First-principles data

1. orthorhombic Y2MgCo2 (space group Cmmm, orthorhombic): r2SCAN product of resistivity and electron mean free path along the least favourable axis 26.5 ×10⁻¹⁶ Ω m²
2. LaRu2Ga2 (space group I4/mmm), 99Ru Mössbauer spectrum: r2SCAN Ru isomer shift relative to Ru metal -0.42 mm/s, Mössbauer quadrupole coupling of ruthenium 0.71 mm/s, electric field gradient (EFG) V_zz at ruthenium nuclei 9.13 ×10²¹ V/m², EFG asymmetry parameter η at the Ru site 0.00
3. tetragonal Ca2Ag3Zn4In (space group P-4m2, tetragonal): r2SCAN (remark: metallic, and in good metals electrons carry most of the heat) bulk modulus divided by modulus of rigidity 7.42, longitudinal sound velocity v_L 3.43 km s⁻¹, transverse acoustic velocity 1.16 km s⁻¹, v_m 1.32 km s⁻¹, Debye temperature T_D 143 K, minimum lattice contribution to the thermal conductivity 0.42 W m⁻¹ K⁻¹
4. tetragonal CdZn(SeCN)4 (space group I-4, tetragonal): r2SCAN elastic stiffness C11 25.6 GPa, elastic stiffness C12 7.6 GPa, elastic stiffness C13 7.8 GPa, elastic stiffness C33 7.5 GPa, elastic stiffness C44 5.1 GPa, elastic stiffness C66 2.8 GPa
5. tetragonal La2PdAu4Ga3 (space group P-4m2, tetragonal): r2SCAN electron occupation of the 5d subshell per lanthanum atom 2.0, occupied La 5d band center relative to the Fermi level -2.62 eV, electron occupation of the 4f subshell per lanthanum atom 0.2, occupied La 4f band center relative to the Fermi level -1.90 eV, electron occupation of the 4d subshell per palladium atom 9.4, occupied Pd 4d band center relative to the Fermi level -2.60 eV
6. trigonal Tl6O2Se (space group P31m, trigonal): HSE06 calculated minimum vertical gap between the valence and conduction bands 1.34 eV, calculated SOC-corrected band gap 0.79 eV, calculated smallest same-k valence-to-conduction gap with SOC 1.25 eV
7. monoclinic K3Mg2PaSe6 (space group C2/m, monoclinic): r2SCAN r²SCAN bandgap excluding SOC 1.89 eV
8. trigonal FrEuMo2O8 (space group P-3m1, trigonal): r²SCAN+U ⟨q_Bader⟩(Fr) 0.93 e, ⟨q_Bader⟩(Eu) 2.24 e, ⟨q_Bader⟩(Mo) 2.76 e, ⟨q_Bader⟩(O) -1.09 e
9. tetragonal NaTlGa2Te4 (space group I422, tetragonal): r²SCAN+rVV10 basal-plane hole effective mass 0.53 m₀, m*_h,∥c 1.2 m₀
10. trigonal Ba3U2NpO9 (space group P-3m1, trigonal): r²SCAN+U ⟨q_Bader⟩(Ba) 1.59 e, ⟨q_Bader⟩(U) 2.52 e, ⟨q_Bader⟩(Np) 2.45 e, ⟨q_Bader⟩(O) -1.36 e
11. monoclinic MnGeS3 (space group P2_1/c, monoclinic): HSE06 calculated minimum vertical gap between the valence and conduction bands 3.07 eV
12. triclinic C6H5IN2O2 (space group P-1, triclinic): r²SCAN+rVV10 ⟨V_Bader⟩(C) 10.0 Å^3, ⟨V_Bader⟩(H) 5.0 Å^3, ⟨V_Bader⟩(O) 16.0 Å^3, ⟨V_Bader⟩(N) 11.2 Å^3, ⟨V_Bader⟩(I) 41.5 Å^3